First-principles data

PBE0-D3(BJ) on r2SCAN+rVV10 geometries predicts that the reaction Si-C + HF → Si-F + H-C of one molecule with one Si-C bond in hydrogenated amorphous silicon carbonitride (SiCN:H) with 39% H (modelled as Si36N22C28H54) (at one 1.89 Å bond picked for a low product, with the attacked Si bonded to 1 H, 1 N and 2 C, and the leaving C to 1 H and 3 Si at angles of 90°, 110° and 146° to the bond) (remark: not checked against measurements; the glass is a bond-switching model) has an energy of the molecule beside the bond before it reacts (relative to the free gas and the empty glass) of -0.31 eV.
PBE0-D3(BJ) on r2SCAN+rVV10 geometries predicts that the reaction Ca-O + H2O → Ca-OH + H-O of one molecule with one Ca-O bond in CaMgSi<sub>2</sub>O<sub>6</sub> glass (at one 2.45 Å bond picked for a low transition state and for a low product, with the attacked Ca bonded to 5 O, and the leaving O to 1 Si, 1 Mg and 1 Ca at angles of 98° and 137° to the bond) (remark: not checked against measurements; a learned potential made the glass; other bonds change too; the search is unsure in glasses with a metal) has an energy of the molecule beside the bond before it reacts (relative to the free gas and the empty glass) of -0.78 eV.
rev-vdW-DF2 on r2SCAN+rVV10 geometries gives the reaction Ge-O + H2 → Ge-H + H-O of one molecule with one Ge-O bond in GeO<sub>2</sub> glass (at one 1.77 Å bond selected for low transition-state and product energies, attacked Ge coordinated by 4 O, leaving O by 2 Ge, Ge–O–Ge angle 114°) (remark: not checked against measurements; a learned potential made the glass) an energy of the molecule beside the bond before it reacts (relative to the free gas and the empty glass) of 0.21 eV.
r2SCAN+rVV10 gives the reaction Si-CH3 + H2S → Si-SH + CH4 of one molecule with one Si-CH3 bond in carbon-doped oxide (SiCOH) with two CH3 for every three Si (amorphous Si<sub>27</sub>C<sub>18</sub>O<sub>45</sub>H<sub>54</sub> model) (one bond chosen for product stability, 1.84 Å long, coordination 3 O + 1 C at the attacked Si and 3 H + 1 Si at the leaving C, angles to the bond at that C 110°, 111°, 111°) (remark: not checked against measurements; the glass is a bond-switching model) an energy of the molecule beside the bond before it reacts (relative to the free gas and the empty glass) of -0.37 eV.
PBE0-D3(BJ) on r2SCAN+rVV10 geometries gives the reaction Si-H + H2O → Si-OH + H2 of one molecule with one Si-H bond in amorphous hydrogenated silicon with 10 at.% hydrogen content (simulated as H<sub>12</sub>Si<sub>108</sub>) (at one 1.5 Å bond picked as typical, with the attacked Si bonded to 2 H and 2 Si, and the leaving H to 1 Si) (remark: not checked against measurements; a learned potential made the glass; some cells of the glass have a lower form) an energy of the molecule beside the bond before it reacts (relative to the free gas and the empty glass) of 0.00 eV.
PBE0-D3(BJ) on r2SCAN+rVV10 geometries predicts that the reaction Si-Si + NH3 → Si-NH2 + H-Si of one molecule with one Si-Si bond in SiOₓ (amorphous, x = 1.5, cell formula Si<sub>44</sub>O<sub>66</sub>) (breaking one 2.42 Å bond picked to give a low-energy transition state, where the target Si bonds to 2 O and 2 Si and the outgoing Si to 2 O and 2 Si, making angles of 101°, 105° and 125° with the bond being broken) (remark: not checked against measurements; the glass is a bond-switching model; other bonds change too) has an energy of the molecule beside the bond before it reacts (relative to the free gas and the empty glass) of -0.23 eV.
r2SCAN on r2SCAN+rVV10 geometries gives the reaction Si-H + HF → Si-F + H2 of one molecule with one Si-H bond in a-SiN:H ([H] = 20 at.%, cell composition Si<sub>44</sub>N<sub>62</sub>H<sub>26</sub>) (local geometry of one 1.48 Å bond selected for an energetically low transition state: target Si 1.48 Å from its H and 1.71, 1.76 and 1.79 Å from its three N, outgoing H linked to 1 Si) (remark: not checked against measurements; the glass is a bond-switching model) an energy of the molecule beside the bond before it reacts (relative to the free gas and the empty glass) of -0.78 eV.
r2SCAN on r2SCAN+rVV10 geometries gives the reaction Si-O + HF → Si-F + H-O of one molecule with one Si-O bond in a-SiOCN containing 11 at.% H (Si<sub>40</sub>O<sub>40</sub>N<sub>18</sub>C<sub>10</sub>H<sub>14</sub> cell) (for one reaction site picked to give a low-energy product, where O joining 2 Si at 144° is displaced from Si bonded to 3 O and 1 C, breaking a 1.64 Å bond) (remark: not checked against measurements; the glass is a bond-switching model) an energy of the molecule beside the bond before it reacts (relative to the free gas and the empty glass) of 0.52 eV.